Computed values

Compound & Space group & Case & Method & Largest lasting moment of a d shell in the paramagnet [μB] & Largest instantaneous moment of a d shell [μB] \\
\hline
Cr1 Mg2 S8 Y3 & R-3m & neutral interstitial hydrogen atom, 28-atom supercell & PBEsol+DMFT & 3.910 & 4.022 \\
Co3 Fe4 & I4/mmm & - & PBEsol+DMFT & 2.390 & 2.666 \\
Hf1 Mn2 Pt9 & P4/mmm & neutral manganese vacancy defect, 24-atom supercell & PBEsol+DMFT & 4.161 & 4.245 \\
cubic BaFeO3 & Pm-3m & Lu substituting for Ba, 1 in 8 & PBEsol+DMFT & 3.847 & 3.996 \\
Ga1 Ni4 Zr1 & F-43m & - & PBEsol+DMFT & 0.079 & 1.024 \\
Fe1 Ge8 Y4 & Pmm2 & neutral germanium vacancy defect (site 4 of 8), 26-atom supercell & PBEsol+DMFT & 1.167 & 2.058 \\
Ni4 Pt1 Zr1 & F-43m & - & PBEsol+DMFT & 0.156 & 1.026 \\
CaCoMnGe2 & I-4m2 & (100) surface, 5.9 Å film & PBEsol+DMFT & 3.287 & 3.469 \\